Calculated properties

According to PBEsol, zinc blende GaN co-doped with 16.7% Mg and 16.7% Ti on the cation sites (σ = 0, single SQS configuration, Ga$_{32}$Mg$_8$Ti$_8$N$_{48}$) (remark: not checked against measurements) has an energy relative to the wurtzite phase of 13.2 meV per formula unit.
According to harmonic transition-state theory on RPBE//rev-vdW-DF2, formation of cyclo[CH(O)CHCHCHCHCH]* and H* from cyclo[CH(O)CHCH$_2$CHCHCH]* on the Ir(111) facet has a log10(k$_f$/s⁻¹) at 200 °C of 6.6, a log10(k$_f$/s⁻¹) at 300 °C of 7.8, a log10(k$_f$/s⁻¹) at 400 °C of 8.7 and a log10 of the site-normalized backward rate constant in s⁻¹ at unit coverages, 300 °C of 4.9.
According to rev-vdW-DF2, solid C16H48SSi8 (SMILES C[Si](C)(C)[Si]1([Si](C)(C)C)S[Si]([Si](C)(C)C)([Si](C)(C)C)[Si](C)(C)[Si]1(C)C) (molecular crystal, space group P2/c, 2 formula units per primitive cell) (remark: this method missed its lab check on differences between like compounds; this functional's sublimation energies depend on the pseudopotentials) has an electronic sublimation energy (no vibrational corrections) of 137.9 kJ/mol, an enthalpy of sublimation at 298 K, estimated as the static sublimation energy minus 2RT of 132.9 kJ/mol, a negative of the intermolecular lattice energy of 145.6 kJ/mol and a conformational energy change from the in-crystal to the relaxed gas-phase geometry of -7.7 kJ/mol.
According to r²SCAN+rVV10, an isolated GeO$_2$(110) slab of 3 cation planes built from the α-PbO$_2$-like Pbcn phase (Miller indices referred to a 4.3 × 5.3 × 4.8 Å cell, clean surface) (remark: not checked against measurements; the k-mesh can miss a band edge) has an ionisation energy I (mean of top and bottom faces) of 8.00 eV, a depth of the conduction band minimum below the vacuum level, averaged over both faces of 5.57 eV and a computed electronic band gap (counting any surface states) of 2.42 eV.
At the HSE06 on r²SCAN geometries level, the O atom (of those within 4 Å) whose 1s level changes most at interstitial H (charge -1) in amorphous oxide of In and Zn in the atomic ratio 5:1 (remark: such values missed their lab check; a learned potential made the glass; some sites include a lasting rearrangement of the glass; most sites probably have a lower form) shows a mean absolute nuclear quadrupole coupling constant C_Q of oxygen-17 across 8 sites of 3.35 MHz, an unsigned ¹⁷O QCC (C_Q), min. over 8 sites of 1.84 MHz, a ¹⁷O C_Q magnitude (max of 8 sites) of 5.93 MHz, a standard deviation (1σ) of the magnitude of the ¹⁷O quadrupolar coupling constant C_Q over 8 sites of 1.51 MHz, a size of the quadrupole coupling C_Q of ¹⁷O (mean over the 3 sites where it's bonded to 3 In) of 4.69 MHz and a ¹⁷O NMR quadrupolar coupling magnitude abs(C_Q), averaged over the 3 sites with 3 O–In and 1 O–Zn bonds each of 2.78 MHz.
At the r²SCAN+rVV10 level, the reaction MeSH → SMe* + H* (by S-H scission, opening one of the surface's Si-O bonds; MeSH = methanethiol) on a-SiO$_2$ slab with 4.1 surface OH per nm² (1.45 nm² of surface per supercell) (remark: one patch of a glass that a learned potential made; the slab has a lower form) shows a d_H-O (new bond, product state) of 0.97 angstrom and a d_S-Si (new bond, product state) of 2.11 angstrom.
At the PBEsol level, layered hexagonal (held flat) AlN with B on 8.33% of the cation sites (clamped to the wurtzite phase's (0001) plane at +1% biaxial strain, one quasi-random Al44B4N48 cell) (remark: not checked against measurements) shows a lattice parameter a of 3.100 angstrom and a unit-cell edge c of 4.494 angstrom.
According to ωB97M-V//ωB97X-D3(BJ), the gas-phase dissociation GeMe3(O2CH)⁺ → GeMe3⁺ + O2CH (remark: not checked against measurements) has an E$_{diss}$ at 0 K of 1.72 eV.
At the PW6B95-D3(BJ)//ωB97X-D3(BJ) level, the gas-phase reaction SiCl3(CH2CH2CH3) + Si(NH2)(OSiH3)3 → Si(OSiH3)3(NHSiCl2(CH2CH2CH3)) + HCl (second reactant: a molecular model of an amino group on oxide; surface modeled: silicon oxynitride) (remark: not checked against measurements) shows a Δ$_r$H(298 K) of 1.2 kJ/mol.
At the r²SCAN+rVV10 level, the Ta_Li defect at the (11$\bar{2}$0) 180° domain wall in R3c LiNbO$_3$ (Y-wall, charge state +4, defect site (0.25, 0.25, 0.25) in rhombohedral coordinates of the non-polar reference structure, 82 Å² wall area per defect) shows a distance from Ta to its nearest bonded neighbor at the lowest-energy domain-wall site of 1.91 angstrom, a Ta Bader charge at the energetically favored wall site of 3.00 e, a distance from Ta to its nearest bonded neighbour in the preferred domain of 1.91 angstrom and a Bader charge of Ta in its preferred domain of 3.00 e.
According to HSE06, N_O in amorphous In-Zn oxide (In:Zn = 1:1) (mean over sites, E$_F$ = E$_c$, versus ½N$_2$ and ½O$_2$) (remark: a learned potential made the glass; not checked against measurements, and a related check on crystals missed) has a ΔE$_f$ (charge +1) of 5.15 eV and a ΔE$_f$ (charge -1) of 4.23 eV.
According to harmonic transition-state theory on optB88-vdW//rev-vdW-DF2, the reaction Al(acac)(CH3)* → Al(acac)* + CH3* on Mo(321) (acac: acetylacetonate) (remark: the same calculation in rev-vdW-DF2 missed its lab check on barriers) has a log10(k$_f$/s⁻¹) at 200 °C of 9.8, a log10(k$_f$/s⁻¹) at 300 °C of 10.3, a log10(k$_f$/s⁻¹) at 400 °C of 10.6 and a log10 of the site-normalized backward rate constant in s⁻¹ at unit coverages, 300 °C of 5.4.